Simulation summary

r²SCAN run on ScNbC2 (P63/mmc) finished: ΔEf = -0.63 eV atom⁻¹
r²SCAN run on tetragonal AgSbSeS (P4/mmm) finished: average volume of silver atoms by Bader partitioning = 18.7 Å³, average volume of antimony atoms by Bader partitioning = 21.6 Å³, average volume of selenium atoms by Bader partitioning = 25.2 Å³, average volume of sulfur atoms by Bader partitioning = 23.1 Å³
r²SCAN run on tetragonal AuCuPd (I4mm) finished: bulk modulus K = 168 GPa
HSE06 run on monoclinic Tl3SeF (P2_1/m) finished: theoretical minimum direct band gap = 1.42 eV, theoretical band gap with SOC = 0.35 eV, theoretical lowest direct bandgap including spin-orbit interaction = 1.29 eV
r2SCAN+U run on tetragonal CrFeCoO4 (P4_122) finished: theoretical minimum direct band gap = 2.07 eV
r²SCAN run on tetragonal HgLa2O2S2 (P4_2/nmc) finished: modulus of the oxygen nuclear quadrupole coupling e²Qq/h = 0.446 MHz, highest O NQR frequency = 0.131 MHz, principal component of the electric field gradient at the sulfur site = -9.90 ×10²¹ V/m², asymmetry parameter of the electric field gradient at S = 0.52, modulus of the sulfur nuclear quadrupole coupling e²Qq/h = 16.6 MHz, highest S NQR frequency = 8.67 MHz
r2SCAN+U run on monoclinic Ni2CuCaBa2F14 (C2/c) finished: mean net atomic charge of Ba from Bader analysis = 1.77 e, mean net atomic charge of Ca from Bader analysis = 1.71 e, mean net atomic charge of Cu from Bader analysis = 1.45 e, mean net atomic charge of Ni from Bader analysis = 1.73 e, mean net atomic charge of F from Bader analysis = -0.73 e
r²SCAN run on Ti4C2SbSe (P-6m2) finished: unscreened intraband plasma energy = 3.83 eV, minimum unscreened ħω_p over polarizations = 2.68 eV, lowest plasmon frequency = 20.20 eV, plasmonic figure of merit −ε′/ε″ at 633 nm = 0.15, fraction of incident sunlight absorbed by an opaque specimen = 44 %, T_lum (film thickness 10 nm) = 33 %